Calculated properties

With vdW-DF2, we obtain for CdHg2SSe2 (Cmc21) a calculated E_g of 0.00 eV.
With DFT (LDA), we obtain for the V2CrMn(110) surface (Fm-3m) (film 4.0 angstroms in thickness) (remark: doubtful: it includes the strain energy of another functional's geometry) a surface formation energy of 3.45 J/m2.
Calculations on a neutral Ir-on-Zn antisite in Ir2ZnGa (Fm-3m) (32-atom cell, from the pure elements) with hybrid DFT (HSE06) (remark: doubtful: it includes the strain energy of another functional's geometry) yield a formation energy E_f of 1.86 eV.
With hybrid DFT (HSE06), we obtain for the FeCo5Ga6(001) surface (Immm) (film 12.0 angstroms in thickness) a density of electronic states g(E) within roughly 0.2 eV on either side of the Fermi level of 0.265 states/eV per atom.
With rVV10, we obtain for a neutral Se vacancy in NbSiSe (P4/nmm) (vs. pure elements, 48 atoms/cell) a formation energy E_f of 2.82 eV.
With DFT-PBEsol, we obtain for the (100) surface of ZrTa2N (P4/nmm) (8.2 Å film) a density of electronic states g(E) within roughly 0.2 eV on either side of the Fermi level of 0.793 states/eV per atom.
With r2SCAN+D3(BJ), we obtain for the ordered Mg0.25Zn0.75O(010) surface (P21/m) (film 7.5 angstroms in thickness) an EA of 4.19 eV.
Calculations on the Ca3Ir4Sn4(100) surface (I-43m) (film 8.0 angstroms in thickness) with r2SCAN+SOC yield an E_vac − E_F of 4.37 eV.
With hybrid DFT (HSE06), we obtain for the (100) surface of Au3SbBi2 (Cmcm) (6.8 Å film) (remark: doubtful: it includes the strain energy of another functional's geometry) a surface formation energy of 0.50 J/m2.
Calculations on the ordered Mg0.5Cd0.25Zn0.25Se(11-20) surface (P3m1) (film 10.4 angstroms in thickness) with mBEEF yield an ionization potential of 6.27 eV.
Calculations on N substituting for Si (site 2 of 4) in SnSi2 (P2/m) (substituted fraction x = 1/16) with DFT-PBEsol yield a substitutional energy of 0.81 eV.
With DFT (r2SCAN), we obtain for a neutral Si interstitial in Zn2SnSiAs4 (I-42m) (32-atom cell) (remark: doubtful: the cell, or its vacuum, may be too small for this result) a maximum change in position of a host atom of 1.417 Å.
With DFT (r2SCAN), we obtain for Zr substituting for Zn in chalcopyrite ZnSnP2 (I-42d) (1 in 10) a net μ_spin per cell of 2 μ_B and a highest spin moment of any atom of 0.704 μ_B.
With r2SCAN+rVV10, we obtain for Ir substituting for Co in Co2FeAl (Fm-3m) (substituted fraction x = 1/16) a substitutional energy of -0.52 eV.
With DFT (r2SCAN), we obtain for In3Al2GaSb6 (P31m) a calculated density of 5.155 g/cm^3, a nearest-neighbor distance averaged over all atoms of 2.713 Å, an a-axis lattice constant of 7.759 Å, a unit cell dimension c of 7.405 Å, a mean interatomic distance between gallium and its 4 nearest neighbouring atoms of 2.699 Å and a mean interatomic distance between aluminum and its 4 nearest neighbouring atoms of 2.713 Å.
With hybrid DFT (HSE06), we obtain for the SrCaGe(110) surface (F-43m) (film 7.8 angstroms in thickness) an ionization potential of 3.33 eV.
With PET-MAD-S 1.6 (machine-learned potential), we obtain for the FrAlPo2(100) surface (C2/c) (film 11.2 angstroms in thickness) a surface formation energy of 0.16 J/m2.
Calculations on the TaNb2Ge6(001) surface (C222) (film 6.7 angstroms in thickness) with r2SCAN+D3(BJ) yield an E_vac − E_F of 4.31 eV.
Calculations on S substituting for B in UCo4B (P6/mmm) (25% S substitution) with DFT (r2SCAN) (remark: doubtful) yield a density of electronic states g(E) within roughly 0.4 eV on either side of the Fermi level of 0.915 states/eV per atom, a spin polarisation near the Fermi level of -52.26 %, a net μ_spin per cell of 4.322 μ_B and a highest spin moment of any atom of 2.378 μ_B.
Calculations on the ZrTaO4(001) surface (P21/c) (film 10.5 angstroms in thickness) with hybrid DFT (HSE06) yield a calculated direct gap E_g,dir of 1.129 eV.
With hybrid DFT (HSE06), we obtain for ordered PbSe0.5Te0.5 (C2/m) a formation enthalpy of -0.52 eV/atom.
Calculations on Al5As2Sb3 (Cm) with DFT (r2SCAN) yield an a-axis lattice constant of 7.302 Å, a lattice parameter b of 21.19 Å and a unit cell dimension c of 4.224 Å.
With DFT-PBEsol, we obtain for a (001) film of FeCoNi (about 11 Å thick (on the ordered crystal's own axes), with Mn for the outermost Fe) (remark: doubtful) a spin polarisation near the Fermi level of -65.18 %.
With hybrid DFT (HSE06), we obtain for LuBiO3 (R3c) a calculated width of the largest electronic gap close to E_F of 4.410 eV and a calculated energy of the lowest unoccupied state relative to the highest occupied state of 4.410 eV.